{"formula": "La3CoSi3", "sg": "C2/m, #12", "xc": "DFT (r2SCAN)", "net magnetic moment [μB/atom]": 0.00}
{"formula": "RbAgNiCl6", "sg": "P312, #149", "xc": "r²SCAN+U+rVV10", "net magnetic moment [μB/atom]": 0.00}
{"formula": "Mg2CoGe2", "sg": "C2/m, #12", "xc": "DFT (r2SCAN)", "net magnetic moment [μB/atom]": 0.00}
{"formula": "ZnCo4O8", "sg": "C2/m, #12", "xc": "r²SCAN+U", "net magnetic moment [μB/atom]": 0.00}